PBEsol ΔSCF on r2SCAN+rVV10 geometries gives a C atom (bonded to 3 H and C; one of 2 alike) of intact adsorbed tricarbonyl(2,3-dimethylbutadiene)ruthenium on bare Mo(110) (coverage 0.89 per nm²) (remark: its lab check passed, but had no case like this; at best metastable, as a reacted form is lower; a charge-transfer final state, so the main line may lie higher) a BE(C 1s) relative to the Fermi edge with single-line experimental calibration of 285.06 eV.
r2SCAN+rVV10 on rev-vdW-DF2 geometries gives an ordered monolayer of the alkyne C14H26 (R-C≡CH → RCC* + ½ H2, R = dodecyl) on clean Cu(100) single-crystal surface (4.51 molecules per nm², 2 per cell) (remark: not checked against measurements) an energy change per molecule on reaction of the gas with the uncoated surface (negative if energy is released) of -2.30 eV and a substrate workfunction (WF) before SAM deposition of 4.65 eV.
optB88-vdW//rev-vdW-DF2 predicts that the reaction OH* → H* + O* on Al-terminated RuAl(100) precovered with 20.5 O per nm² (1.07 nm² cell) (remark: the same calculation in rev-vdW-DF2 missed its lab check on clean surfaces' barriers; the surface itself rearranges; the layer rearranges into a higher form than its reference, and a lower one may exist; an adsorbed state may be short-lived; the layer has a lower arrangement that the search missed; the barrier may be too high, as the path starts above the reactants' lowest state; the saddle has no imaginary mode on a rigid slab; may include a further rebuilding of the surface) has a barrier height from the adsorbed reactant to the transition state of 2.84 eV.
LAK with a full core hole on r2SCAN geometries gives an O atom (neighbours Ga at 1.84 Å (which has 4 O), In at 2.20 Å (6 O), In at 2.32 Å (6 O), In at 2.40 Å (5 O)) in amorphous In-Ga-Zn-O (In:Ga:Zn = 2:2:1) (defect-free, quenched sample 3, 1 eV broadening, energy scale calibrated to ZnO's measured peak) (remark: such values missed their lab check; a learned potential made the glass) a leading-edge position of the O K-edge XAS at σ_abs = 0.25 Mb of 531.73 eV, an O K-edge XAS centroid (528–548 eV) of 538.25 eV, a photon energy of the 1st of 3 absorption maxima at the oxygen K edge of 533.2 eV, a position of the 2nd of 3 oxygen K-edge absorption peaks of 538.3 eV and an O K-edge XANES peak position (peak 3 of 3) of 544.8 eV.
a mean-field microkinetic model on r2SCAN+rVV10//rev-vdW-DF2 (worse than guessing on published processes) predicts that thermal ALD of Al3Sc on Al/Sc-terminated Al3Sc(111) from Sc(MeCp)3, then AlCl3, then H2 (doses: 10 Pa for 2 s then 100 Pa for 10 s then 100 Pa for 10 s, with 5 s purges) (remark: this model missed its lab check; growth from the precursor alone may be false; the precursor already loosens a ligand as it lands; the model has no sink for the precursor's carbon, so any that stays limits growth; saturation is unsure, as dense layers rebuild the surface; no growth of Al3Sc, with solid C favoured; that may be false, as this functional puts deposition too far uphill; not yet steady) has a net Al GPC at 300 °C of -0.017 atoms/nm² and a net Sc GPC at 300 °C of -0.0058 atoms/nm².
rev-vdW-DF2 gives CHOH adsorbed on Rh(211) precovered with 1.7 hfac per nm² (1.78 nm² cell, hfac: hexafluoroacetylacetonate) (remark: this method missed its lab check on clean surfaces; the search may have missed a lower arrangement of the layer) a formation energy taking CH4(g), H2O(g) and H2(g) as reference states of 0.83 eV.
DD-r2SCAN predicts that interstitial F next to interstitial H in monoclinic HfO2 in P21/c (in its lowest form at each charge) (remark: the supercell may bias an open shell's anisotropy; not checked against measurements) has a lowest principal elastic dipole moment at charge +1 and EF = Ev (positive sign: defect expands the lattice) of -1.0 eV, an intermediate principal value of the force dipole tensor (elastic dipole, positive for dilation of the crystal) in the +1 charge state, EF at the valence band top of 3.2 eV and a largest principal value of the elastic dipole tensor in charge state +1 with the Fermi level at the VBM (positive for lattice expansion) of 9.5 eV.
PBEsol (partly with r2SCAN force constants) + T-matrix and Boltzmann transport predicts that a Ta_B center in c-BP (neutral, 2 unpaired electrons) (remark: the same calculation in r2SCAN missed its lab check; leaves out scattering by the defect's spin or reorientation; rough, as it's largely extrapolated to long waves; from a small supercell, whose images affect the defect strongly) has a lattice thermal conductivity κL (300 K, 1e21 defects/cm³) of 24.5 W/mK.
DFT-r2SCAN predicts that Al substituting for Ir at the metastable form of the coincidence interface of IrAl(110) with O-terminated α-quartz SiO2(0001) (one antisite atom per 1.27 nm², matched at 10:6 surface cells, rotated by 0°, SiO2 strained by 1.4% and -0.6%) (remark: this method missed its lab check; an idealized interface, with no sites tried inside the SiO2; the partner has distorted; the clean interface may be only metastable; the host has moments that may be an artifact; the conductor would break within itself first; the fracture surfaces are metastable; the bare oxygen-rich face may have a lower form) has a change in work of separation per antisite atom from the Rice–Wang model, antisite on the IrAl fracture surface, negative for embrittlement of 0.86 eV and a ΔW_sep/A, antisite atom on the IrAl fracture surface of 0.11 J m⁻².
r2SCAN+rVV10//rev-vdW-DF2 predicts that the reaction Mo(NH)(OH)* → Mo(OH)N* + H* on Mo/N-terminated β-Mo2N(001) (remark: the same calculation in rev-vdW-DF2 missed its lab check) has a barrier height from the adsorbed reactant to the transition state of 1.29 eV.
harmonic transition-state theory on RPBE//rev-vdW-DF2 predicts that Rh(CH2CHCH2)(a) → Rh(a) + CH2CHCH2(a) on the RhAl(110) surface terminated by both Al and Rh (remark: DFT didn't follow the whole path) has a log10 kf(200 °C) in s⁻¹ of -0.5, a log10 kf(300 °C) in s⁻¹ of 1.9, a log10 kf(400 °C) in s⁻¹ of 3.5 and a log10 of the reverse rate constant in s⁻¹ at 300 °C, per site at unit coverages of 6.2.
HSE06 on r2SCAN geometries predicts that an excess Co atom in non-crystalline Al2O3 (charge 0, mean over cells) (remark: not checked against measurements; a learned potential made the glass; charge or spin leaves the guest in some cells; an electronic state is unsure) has a diffusion barrier for 10 Å of travel starting at the global-minimum site of 2.12 eV.
DFT-PBEsol gives the band of the rock of GeH3 bonded to Ge (2 modes per cell) at the reacting site after the step GeH4(g) → GeH3* + H* (at the two atoms of one dimer (bare Si and bare Ge)) on Si(001)-(2×1) surface terminated with hydrogen except at the reaction site (2.4 nm² cell) (remark: not checked against measurements; the product may have lower forms) a per-cell infrared absorption intensity for light polarized normal to the surface of 0.9 km/mol.
B3LYP-D4/C-PCM predicts that the first intermediate in the aqueous cleavage of the Si-O bond of SiH2(OSiH3)-OSiH3 (a cluster model of hydrogen silsesquioxane) by HF with H3O⁺ (3 further explicit waters, etchant at 1 mol/L, its parts already together, associative path; at this point: adduct) has a Si–O_LG distance (LG: leaving group) of 1.823 angstrom, a length of the new Si-F bond of 1.823 angstrom and an angle of the new bond relative to the bond to the leaving group of 177 °.
DFT-r2SCAN predicts that an O vacancy holding two H in amorphous In-Ga-Zn oxide (In:Ga:Zn = 4:1:1) (remark: a learned potential made the glass; not checked against measurements; the RPA puts such levels lower in energy) has a std. dev. of the charge-state transition level ε(+2/0) over sites of 0.19 eV and a site-to-site variation (standard deviation) of the +2/0 level, after any energetically favourable hop at each charge of 0.17 eV.
DFT-r2SCAN predicts that layer-ordered wurtzite AlN with In on 16.7% of cation sites, filling one basal plane after the next adjacent one (stress-free, Al40In8N48 cell, uniform polarization reversal through the layered hexagonal structure) (remark: not checked against measurements) has a polarization switching barrier of 331.5 meV per formula unit, an energy difference between the reversed and initial states at fixed dopant positions of 0.1 meV per formula unit and a ½ΔP on switching, c-axis component of 132.3 μC/cm2.